Computed values

Formula, Case, Method, Remark, Result
a-In–Ga–Zn–O with cation ratio In:Ga:Zn = 2:1:1, "O atom (bonded to 2 In and 2 Zn at 2.00 to 2.44 Å), defect-free, melt-quenched sample 6", HSE06 on r2SCAN geometries, such values missed their lab check; a learned potential made the glass, quadrupole coupling C_Q of ¹⁷O 3.52 MHz
amorphous InGaZnO4 of low density (5.24 g/cm³), "O atom (bonded to 1 In, 1 Ga and 2 Zn at 1.87 to 2.38 Å), defect-free, quenched sample 8", r2SCAN with semicore states, such values missed their lab check; a learned potential made the glass, quadrupole coupling C_Q of ¹⁷O -3.19 MHz
a-In–Ga–Zn–O with cation ratio In:Ga:Zn = 5:1:3, "O atom (bonded to 3 In and 1 Zn; 3.28 Å from the defect) at an O vacancy (charge 0; the missing O was bonded to 1 Ga and 2 Zn; nearest metals Ga at 1.6 Å, Zn at 1.7 Å, Zn at 1.8 Å, In at 3.0 Å and Ga at 3.4 Å)", LAK on r2SCAN geometries, such values missed their lab check; a learned potential made the glass, quadrupole coupling C_Q of ¹⁷O 2.48 MHz
amorphous In-Zn mixed oxide with a molar In-to-Zn ratio of 5:1, "O atom (bonded to 3 In and 1 Zn; 2.71 Å from the defect) at an O vacancy holding one H (charge -1; as H on metal; the missing O was bonded to 3 In; nearest metals In at 1.9 Å, In at 2.0 Å, In at 2.4 Å, In at 2.7 Å and Zn at 4.0 Å)", LAK on r2SCAN geometries, "such values missed their lab check; a learned potential made the glass; the structure isn't a minimum in HSE06; it may ionize in a larger cell; metals trap two of the electrons, and in HSE06 such forms are almost never as stable as charge +1", quadrupole coupling C_Q of ¹⁷O 3.63 MHz
a-In–Ga–Zn–O with cation ratio In:Ga:Zn = 10:1:1, "O atom (bonded to 2 In and 1 Ga; 2.94 Å from the defect) at interstitial H (charge +1; as a hydroxyl; nearest metals Ga at 2.4 Å, In at 2.6 Å, In at 2.9 Å, In at 3.1 Å and In at 3.3 Å)", LAK on r2SCAN geometries, such values missed their lab check; a learned potential made the glass; includes a lasting rearrangement of the glass, quadrupole coupling C_Q of ¹⁷O 4.43 MHz
amorphous In-Ga mixed oxide with a molar In-to-Ga ratio of 1:5, "O atom (bonded to 1 In and 2 Ga; 3.15 Å from the defect) at interstitial H (charge +1; as a hydroxyl; nearest metals In at 2.4 Å, Ga at 2.5 Å, In at 2.6 Å, Ga at 3.0 Å and Ga at 3.4 Å)", LAK on r2SCAN geometries, such values missed their lab check; a learned potential made the glass, quadrupole coupling C_Q of ¹⁷O -3.80 MHz
a-In–Ga–Zn–O with cation ratio In:Ga:Zn = 2:3:1, "O atom (bonded to 1 In, 1 Ga and 1 Zn at 1.84 to 2.04 Å), defect-free, melt-quenched sample 1", HSE06 on r2SCAN geometries, such values missed their lab check; a learned potential made the glass, quadrupole coupling C_Q of ¹⁷O 5.39 MHz
a-In–Ga–Zn–O with cation ratio In:Ga:Zn = 2:2:1, "O atom (bonded to 2 In and 1 Ga at 1.86 to 2.20 Å), defect-free, melt-quenched sample 7", r2SCAN with semicore states, such values missed their lab check; a learned potential made the glass, quadrupole coupling C_Q of ¹⁷O 5.06 MHz
amorphous In-Ga-Zn oxide (In:Ga:Zn = 4:1:1), "O atom (bonded to 2 In, 1 Ga and 1 Zn at 1.99 to 2.23 Å), defect-free, quenched sample 4", DFT-r2SCAN, such values missed their lab check; a learned potential made the glass, quadrupole coupling C_Q of ¹⁷O 2.88 MHz; field-gradient asymmetry η 0.31
amorphous In-Ga-Zn oxide (In:Ga:Zn = 1:3:2), "O atom (bonded to 2 Ga and 1 Zn; 2.58 Å from the defect) at an O vacancy (charge 0; the missing O was bonded to 2 Ga and 1 Zn; nearest metals Ga at 1.5 Å, Ga at 1.8 Å, Zn at 2.7 Å, Ga at 3.4 Å and Zn at 3.5 Å)", DFT-r2SCAN, such values missed their lab check; a learned potential made the glass, quadrupole coupling C_Q of ¹⁷O 4.75 MHz; field-gradient asymmetry η 0.72
a-In–Ga–Zn–O with cation ratio In:Ga:Zn = 2:1:3, "O atom (bonded to 1 In, 1 Ga and 1 Zn; to 1 In, 2 Ga and 1 Zn without the defect; 3.52 Å from the defect) at interstitial H (charge -1; as H on metal; nearest metals Ga at 1.7 Å, Zn at 2.0 Å, Zn at 2.4 Å, Zn at 2.8 Å and Zn at 3.2 Å)", LAK on r2SCAN geometries, such values missed their lab check; a learned potential made the glass; usually not the lowest form at this charge, quadrupole coupling C_Q of ¹⁷O 3.31 MHz
amorphous In-Ga-Zn oxide (In:Ga:Zn = 4:2:3), "O atom (of a hydroxyl; neighbours Zn at 1.94 Å (which has 4 O), In at 2.15 Å (5 O); H at 0.971 Å; 0.97 Å from the defect) at an O vacancy holding two H (charge +2; as one H on metal and a hydroxyl; the missing O was bonded to 1 In, 1 Ga and 2 Zn; nearest metals Ga at 1.8 Å, Zn at 2.1 Å, In at 2.5 Å, Zn at 2.9 Å and Zn at 3.5 Å)", DFT-r2SCAN, such values missed their lab check; a learned potential made the glass, quadrupole coupling C_Q of ¹⁷O -6.10 MHz; field-gradient asymmetry η 0.51
a-In–Ga–Zn–O with cation ratio In:Ga:Zn = 2:1:2, "O atom (bonded to 1 In, 1 Ga and 2 Zn at 1.95 to 2.18 Å), defect-free, melt-quenched sample 2", LAK on r2SCAN geometries, such values missed their lab check; a learned potential made the glass, quadrupole coupling C_Q of ¹⁷O -2.60 MHz
amorphous Ga₂O₃ (a-Ga₂O₃), "O atom (bonded to 3 Ga at 1.85 to 1.97 Å), defect-free, melt-quenched sample 3", LAK on r2SCAN geometries, such values missed their lab check; a learned potential made the glass, quadrupole coupling C_Q of ¹⁷O 5.64 MHz
amorphous In-Ga-Zn oxide (In:Ga:Zn = 1:2:1), "O atom (bonded to 3 In; 2.39 Å from the defect) at interstitial H (charge -1; as H on metal; nearest metals Ga at 1.7 Å, In at 2.1 Å, In at 2.4 Å, Zn at 2.8 Å and In at 3.0 Å)", HSE06 on r2SCAN geometries, such values missed their lab check; a learned potential made the glass; usually not the lowest form at this charge; includes a lasting rearrangement of the glass, quadrupole coupling C_Q of ¹⁷O 6.50 MHz
a-In–Ga–Zn–O with cation ratio In:Ga:Zn = 3:2:1, "O atom (bonded to 3 In and 1 Ga; 2.66 Å from the defect) at an O vacancy (charge 0; the missing O was bonded to 2 In and 2 Ga; nearest metals In at 2.1 Å, In at 2.1 Å, Ga at 2.1 Å, Ga at 2.4 Å and In at 3.5 Å)", LAK on r2SCAN geometries, "such values missed their lab check; a learned potential made the glass; the sign means little, as η is near 1", quadrupole coupling C_Q of ¹⁷O 2.20 MHz
a-In–Ga–Zn–O with cation ratio In:Ga:Zn = 1:1:4, "O atom (bonded to 1 In, 1 Ga and 2 Zn; 3.34 Å from the defect) at interstitial H (charge +1; as a hydroxyl; nearest metals Ga at 2.4 Å, Zn at 2.6 Å, In at 2.6 Å, Ga at 3.1 Å and Ga at 3.5 Å)", HSE06 on r2SCAN geometries, "such values missed their lab check; a learned potential made the glass; the sign means little, as η is near 1", quadrupole coupling C_Q of ¹⁷O 1.88 MHz
amorphous In-Zn mixed oxide with a molar In-to-Zn ratio of 1:3, "O atom (bonded to 1 In and 3 Zn; 2.48 Å from the defect) at an O vacancy holding one H (charge -1; as H on metal; the missing O was bonded to 1 In and 3 Zn; nearest metals Zn at 1.9 Å, Zn at 2.0 Å, Zn at 2.1 Å, In at 2.1 Å and Zn at 3.0 Å)", HSE06 on r2SCAN geometries, "such values missed their lab check; a learned potential made the glass; it may ionize in a larger cell; metals trap two of the electrons, and in HSE06 such forms are almost never as stable as charge +1", quadrupole coupling C_Q of ¹⁷O 2.17 MHz
amorphous In-Ga mixed oxide with a molar In-to-Ga ratio of 1:1, "O atom (bonded to 4 In; 2.67 Å from the defect) at an O vacancy (charge +2; the missing O was bonded to 2 In and 1 Ga; nearest metals In at 2.1 Å, Ga at 2.5 Å, In at 2.6 Å, In at 3.2 Å and In at 3.3 Å)", DFT-r2SCAN, such values missed their lab check; a learned potential made the glass; includes a lasting rearrangement of the glass, quadrupole coupling C_Q of ¹⁷O 2.80 MHz; field-gradient asymmetry η 0.46
a-In–Ga–Zn–O with cation ratio In:Ga:Zn = 1:4:1, "O atom (bonded to 2 Ga and 1 Zn at 1.85 to 2.04 Å), defect-free, melt-quenched sample 1", HSE06 on r2SCAN geometries, such values missed their lab check; a learned potential made the glass, quadrupole coupling C_Q of ¹⁷O 5.11 MHz
amorphous In-Zn oxide (In:Zn = 1:1), "O atom (bonded to 3 In; 2.88 Å from the defect) at interstitial H (charge -1; as H on metal; nearest metals Zn at 1.6 Å, In at 2.1 Å, In at 2.3 Å, Zn at 2.6 Å and Zn at 3.1 Å)", LAK on r2SCAN geometries, such values missed their lab check; a learned potential made the glass; usually not the lowest form at this charge; includes a lasting rearrangement of the glass, quadrupole coupling C_Q of ¹⁷O 3.95 MHz
a-In–Ga–Zn–O with cation ratio In:Ga:Zn = 1:1:2, "O atom (bonded to 2 In, 1 Ga and 1 Zn; 3.87 Å from the defect) at an O vacancy holding one H (charge +1; as H on metal; the missing O was bonded to 3 In and 1 Zn; nearest metals Zn at 1.9 Å, In at 2.2 Å, In at 2.3 Å, In at 2.7 Å and Zn at 3.6 Å)", LAK on r2SCAN geometries, "such values missed their lab check; a learned potential made the glass; includes a lasting rearrangement of the glass; the sign means little, as η is near 1", quadrupole coupling C_Q of ¹⁷O 2.32 MHz
amorphous In-Zn oxide (In:Zn = 1:5), "O atom (bonded to 1 In and 3 Zn; 2.87 Å from the defect) at interstitial H (charge -1; as a hydroxyl; nearest metals Zn at 2.4 Å, Zn at 2.4 Å, Zn at 2.6 Å, Zn at 2.8 Å and Zn at 2.9 Å)", LAK on r2SCAN geometries, "such values missed their lab check; a learned potential made the glass; it may ionize in a larger cell; metals trap two of the electrons, and in HSE06 such forms are almost never as stable as charge +1; includes a lasting rearrangement of the glass", quadrupole coupling C_Q of ¹⁷O -2.32 MHz
amorphous In-Ga-Zn oxide (In:Ga:Zn = 5:1:6), "O atom (bonded to 2 In and 2 Zn; 3.71 Å from the defect) at interstitial H (charge -1; as a hydroxyl; nearest metals In at 2.2 Å, Zn at 2.4 Å, Zn at 2.5 Å, In at 2.5 Å and In at 2.9 Å)", DFT-r2SCAN, "such values missed their lab check; a learned potential made the glass; metals trap two of the electrons, and in HSE06 such forms are almost never as stable as charge +1; includes a lasting rearrangement of the glass", quadrupole coupling C_Q of ¹⁷O 2.48 MHz; field-gradient asymmetry η 0.26